GaP:Sn (F-43m, N_Sn = 7.7×10²⁰ cm⁻³, 3.12% of Ga sites), periodic neutral impurities, r2SCAN lattice of the undoped host, spin-orbit coupling neglected | r2SCAN meta-GGA (remark: not checked against measurements) | doping-induced valence band edge shift (aligned at the host cores): -0.038 eV | Bloch character retained by the valence band edge: 100 % | tin character of the valence band edge: 0.7 % | change in CBM energy due to doping, with the host atom cores as reference: -0.078 eV | spectral weight retained by the conduction band edge: 96 % | percentage contribution of tin to the conduction band minimum (CBM): 6.6 %
GaAlAs2 (P-4m2) with Cd on 3.12% of the Ga sites (3.4×10²⁰ cm⁻³), ordered alloy, periodic array of neutral dopants, at the undoped r2SCAN lattice, no spin-orbit coupling | TASK on r2SCAN geometries (remark: not checked against measurements) | doping-induced valence band edge shift (aligned at the host cores): 0.093 eV | Bloch character retained by the valence band edge: 86 % | cadmium character of the valence band edge: 3.5 % | change in CBM energy due to doping, with the host atom cores as reference: 0.047 eV | spectral weight retained by the conduction band edge: 96 % | percentage contribution of cadmium to the conduction band minimum (CBM): 0.3 %
O-substituted 4H-SiC (P63mc, dopant concentration 7.6×10²⁰ cm⁻³, 1.56% of Si positions), ordered neutral dopant array, h-type site with 4 carbon neighbours, undoped r2SCAN cell, mirror (m) site symmetry, no spin-orbit coupling | r2SCAN meta-GGA (remark: not checked against measurements; another form is close in energy, and other methods may prefer it) | doping-induced valence band edge shift (aligned at the host cores): 0.041 eV | Bloch character retained by the valence band edge: 86 % | oxygen character of the valence band edge: 4.7 % | VBM exchange splitting ΔEex (minority − majority): 0.030 eV | change in CBM energy due to doping, with the host atom cores as reference: 0.042 eV | spectral weight retained by the conduction band edge: 79 %
AlAs (F-43m) with C on 3.12% of the As sites (6.8×10²⁰ cm⁻³), periodic array of neutral dopants, at the undoped r2SCAN lattice, no spin-orbit coupling | LAK on r2SCAN geometries (remark: not checked against measurements) | doping-induced valence band edge shift (aligned at the host cores): 0.071 eV | Bloch character retained by the valence band edge: 98 % | carbon character of the valence band edge: 1.6 % | change in CBM energy due to doping, with the host atom cores as reference: 0.041 eV | spectral weight retained by the conduction band edge: 97 % | percentage contribution of carbon to the conduction band minimum (CBM): 1.2 %
AlP:C (F-43m, N_C = 3.8×10²⁰ cm⁻³, 1.56% of P sites), periodic neutral impurities, r2SCAN lattice of the undoped host, spin-orbit coupling neglected | r2SCAN meta-GGA (remark: not checked against measurements) | doping-induced valence band edge shift (aligned at the host cores): 0.042 eV | Bloch character retained by the valence band edge: 99 % | carbon character of the valence band edge: 1.5 % | change in CBM energy due to doping, with the host atom cores as reference: 0.033 eV | spectral weight retained by the conduction band edge: 100 % | percentage contribution of carbon to the conduction band minimum (CBM): 0.3 %
InSb:Ga (F-43m, N_Ga = 4.5×10²⁰ cm⁻³, 3.12% of In sites), periodic dopant array, charge state q = 0, cell fixed to the undoped r2SCAN+rVV10 lattice, no SOC | TASK on r2SCAN geometries (remark: not checked against measurements) | doping-induced valence band edge shift (aligned at the host cores): -0.007 eV | Bloch character retained by the valence band edge: 100 % | gallium character of the valence band edge: 0.4 % | change in CBM energy due to doping, with the host atom cores as reference: -0.049 eV | spectral weight retained by the conduction band edge: 99 % | percentage contribution of gallium to the conduction band minimum (CBM): 2.8 %
F-43m InSb host with lead incorporated at 3.12% of the indium lattice positions (4.5×10²⁰ cm⁻³), periodic array of neutral dopants, at the undoped r2SCAN+rVV10 lattice, no spin-orbit coupling | LAK on r2SCAN geometries (remark: not checked against measurements; its carriers are neither clearly free nor bound) | doping-induced valence band edge shift (aligned at the host cores): -0.010 eV | Bloch character retained by the valence band edge: 99 % | lead character of the valence band edge: 0.7 % | VBM exchange splitting ΔEex (minority − majority): 0.015 eV
BP (F-43m) with Se on 1.56% of the P sites (6.7×10²⁰ cm⁻³), periodic array of neutral dopants, at the undoped r2SCAN lattice, no spin-orbit coupling | HSE06 on r2SCAN geometries (remark: not checked against measurements) | doping-induced valence band edge shift (aligned at the host cores): -0.035 eV | Bloch character retained by the valence band edge: 99 % | selenium character of the valence band edge: 0.6 % | change in CBM energy due to doping, with the host atom cores as reference: -0.071 eV | spectral weight retained by the conduction band edge: 98 % | percentage contribution of selenium to the conduction band minimum (CBM): 2.3 %
F-43m InSb host with thallium incorporated at 3.12% of the indium lattice positions (4.5×10²⁰ cm⁻³), periodic array of neutral dopants, at the undoped r2SCAN+rVV10 lattice, no spin-orbit coupling | HSE06 on r2SCAN geometries (remark: not checked against measurements) | doping-induced valence band edge shift (aligned at the host cores): 0.013 eV | Bloch character retained by the valence band edge: 100 % | thallium character of the valence band edge: 0.7 % | change in CBM energy due to doping, with the host atom cores as reference: -0.043 eV | spectral weight retained by the conduction band edge: 99 % | percentage contribution of thallium to the conduction band minimum (CBM): 2.6 %
InN:Ge (P6₃mc) with [Ge] = 8.9×10²⁰ cm⁻³ (2.78% of In sites), periodic neutral impurities, r2SCAN lattice of the undoped host, spin-orbit coupling neglected | TASK on r2SCAN geometries (remark: not checked against measurements) | doping-induced valence band edge shift (aligned at the host cores): -0.030 eV | Bloch character retained by the valence band edge: 93 % | germanium character of the valence band edge: 0.1 % | change in CBM energy due to doping, with the host atom cores as reference: -0.101 eV | spectral weight retained by the conduction band edge: 98 % | percentage contribution of germanium to the conduction band minimum (CBM): 1.6 %
2H-CdSe (P6₃mc) with Cl substituting for 1.39% of the Se, 2.4×10²⁰ cm⁻³, periodic dopant array, charge state q = 0, cell fixed to the undoped r2SCAN+rVV10 lattice, no SOC | TASK on r2SCAN geometries (remark: not checked against measurements) | doping-induced valence band edge shift (aligned at the host cores): -0.024 eV | Bloch character retained by the valence band edge: 98 % | chlorine character of the valence band edge: 0.1 % | change in CBM energy due to doping, with the host atom cores as reference: -0.046 eV | spectral weight retained by the conduction band edge: 99 % | percentage contribution of chlorine to the conduction band minimum (CBM): 0.4 %
Zn2SnO4 (P4122) with 6.25% of the Sn atoms replaced by Mo (7.7×10²⁰ cm⁻³), periodic neutral impurities, r2SCAN lattice of the undoped host, spin-orbit coupling neglected | r2SCAN meta-GGA (remark: not checked against measurements) | doping-induced valence band edge shift (aligned at the host cores): -0.007 eV | Bloch character retained by the valence band edge: 99 % | molybdenum character of the valence band edge: 0.2 % | VBM exchange splitting ΔEex (minority − majority): 0.008 eV | change in CBM energy due to doping, with the host atom cores as reference: 0.075 eV | spectral weight retained by the conduction band edge: 97 %
Zr-substituted R3m InGaZnO4 (Zn-site fraction 4%, dopant density 4.9×10²⁰ cm⁻³), crystal with separate Ga and Zn layers, neutral dopants in a periodic supercell, undoped r2SCAN lattice parameters, without SOC | LAK on r2SCAN geometries (remark: not checked against measurements) | doping-induced valence band edge shift (aligned at the host cores): -0.029 eV | Bloch character retained by the valence band edge: 84 % | zirconium character of the valence band edge: 0.1 % | change in CBM energy due to doping, with the host atom cores as reference: -0.016 eV | spectral weight retained by the conduction band edge: 99 % | percentage contribution of zirconium to the conduction band minimum (CBM): 0.3 %
BAs:C (F-43m, N_C = 5.7×10²⁰ cm⁻³, 1.56% of As sites), periodic neutral impurities, r2SCAN lattice of the undoped host, spin-orbit coupling neglected | r2SCAN meta-GGA (remark: not checked against measurements) | doping-induced valence band edge shift (aligned at the host cores): 0.042 eV | Bloch character retained by the valence band edge: 98 % | carbon character of the valence band edge: 1.1 % | change in CBM energy due to doping, with the host atom cores as reference: 0.036 eV | spectral weight retained by the conduction band edge: 99 % | percentage contribution of carbon to the conduction band minimum (CBM): 0.1 %
AlSb:Be (F-43m, N_Be = 2.7×10²⁰ cm⁻³, 1.56% of Al sites), periodic dopant array, charge state q = 0, cell fixed to the undoped r2SCAN+rVV10 lattice, no SOC | LAK on r2SCAN geometries (remark: not checked against measurements) | doping-induced valence band edge shift (aligned at the host cores): 0.045 eV | Bloch character retained by the valence band edge: 98 % | beryllium character of the valence band edge: 0.5 % | change in CBM energy due to doping, with the host atom cores as reference: 0.027 eV | spectral weight retained by the conduction band edge: 100 % | percentage contribution of beryllium to the conduction band minimum (CBM): 0.2 %